Crystal & Symmetry & Theory & Remark & Result & observed \\
\hline
PrTeCl & P4/nmm & r2SCAN+rVV10 shifted to the HSE06 gap & 4f levels left out & theoretical absorption onset relative to the band gap 0.34 eV; photon energy at which the direct absorption coefficient reaches 10 μm⁻¹ 2.71 eV; direct optical absorption coefficient α at λ = 589 nm 2.7 per μm; ideal solar cell efficiency η (thickness L = 0.5 μm, direct absorption) 23.1 % & - \\
Rb$_{2}$AuI & R$\bar{3}$m & r2SCAN+rVV10 & - & E$_{hull}$ 63 meV atom⁻¹; E$_{coh}$ 2.65 eV per atom; ρ 4.62 g/cm3; energy of formation including the spin-orbit interaction -0.881 eV per atom & - \\
Ba$_{2}$Ru$_{3}$O$_{10}$ & C2/m & HSE06 hybrid DFT & - & theoretical energy band gap 0.39 eV & - \\
Mg$_{2}$PtAl$_{3}$ & P6$_{3}$/mmc & r2SCAN meta-GGA & - & imaginary part of the interband dielectric function at 3 eV 15; imaginary part of the interband dielectric function at 5 eV 5.8 & - \\
RbNa$_{5}$Te$_{3}$ & Cmcm & r2SCAN+rVV10 & - & d$_{NN}$(Na–Te) 3.04 Å; smallest sodium–sodium separation d$_{min}$ 3.14 Å; d$_{NN}$(Rb–Te) 3.77 Å & - \\
Cs3KTc2O8 & C2/m & r2SCAN meta-GGA & - & conduction-band effective mass 4.10 m_0 & - \\
Li$_{2}$Fe$_{2}$Mo$_{3}$O$_{12}$ & Pbcn & r2SCAN+U & - & maximum spin moment within an atomic sphere 3.42 Bohr magnetons; mean spin splitting ⟨ΔE$_{s}$⟩ of the filled bands (topmost 1 eV) 0.000 eV; mean spin splitting ⟨ΔE$_{s}$⟩ of the empty bands (lowest 1 eV) 0.008 eV; energy difference E$_{non}$-AM − E$_{AM}$ between the most stable non-altermagnetic and altermagnetic orders 0.1 meV per magnetic atom & - \\
rutile osmium dioxide & - & r2SCAN meta-GGA & - & shear modulus μ 109 GPa; modulus of elasticity 292 GPa; ν 0.34; ρ 11.6 g/cm3; inverse volume compressibility 304 GPa; A^U 4.7 & density 11.37 g/cm³ (294.55 K, brown form) \\
SrLaNpO$_{6}$ & P$\bar{3}$1c & r2SCAN meta-GGA & - & mean atomic volume 16.3 Å3/atom & - \\
europium telluride (EuTe) & Pm$\bar{3}$m & r2SCAN+rVV10 & - & plasma energy 1.35 eV; r.m.s. Fermi speed 3.29 ×10⁵ m/s; figure of merit ρ$_{0λ}$ 96.1 ×10⁻¹⁶ Ω m²; spin polarization P of the electric current 100 % & - \\
Sr2Y2Cu2O7 & Ima2 & r2SCAN+U & - & number of 4d electrons per yttrium atom in filled states 1.3; Y 4d-band center vs. VBM (occupied states) -3.05 eV; number of 3d electrons per copper atom in filled states 9.2; Cu 3d-band center vs. VBM (occupied states) -3.78 eV; number of 2p electrons per oxygen atom in filled states 5.1; O 2p-band center vs. VBM (occupied states) -2.61 eV & - \\
Ba$_{3}$CaFe$_{2}$O$_{9}$ & P6$_{3}$/mmc & HSE06 hybrid DFT & - & theoretical energy band gap 2.73 eV & - \\